## OH-terminated amorphous SiO2 (4.1 OH nm⁻²), reaction O-H* + HfCl4 → O-HfCl3* + HCl at a full inhibitor layer of 1,2,4-triazole (bound by triazole + OH* → C2H2N3* + H2O; 3.4 per nm²), 1.45 nm² cell
HSE06-D3(BJ)//r2SCAN+rVV10 results
remark: not checked against measurements; one patch of a glass that a learned potential made; the slab has a lower form
transition-state energy relative to the separated reactants: 1.00 eV
energy barrier with respect to the adsorbed state: 2.55 eV
shift of the transition-state energy by the inhibitor, inhibited less uninhibited surface, each at its best site: 1.73 eV
final-state energy with products adsorbed, relative to reactants at infinite separation: 0.54 eV
net reaction energy with reactants and products at infinite separation: 0.41 eV

## clean Ru(0001), reaction [C5H6O2]H* + Hf(OtBu)4 → [C5H6O2]Hf(OtBu)3* + tBuOH (Hf(OtBu)4 = tetrakis(tert-butoxo)hafnium) at a full inhibitor layer of acetylacetone (enol) (bound by Hacac → C5H7O2* + ½ H2; 2.5 per nm²), less one molecule per cell,, 1.57 nm² cell
rev-vdW-DF2//r2SCAN+rVV10 results
remark: not checked against measurements; an unconfirmed saddle
transition-state energy relative to the separated reactants: -0.20 eV
energy barrier with respect to the adsorbed state: 0.86 eV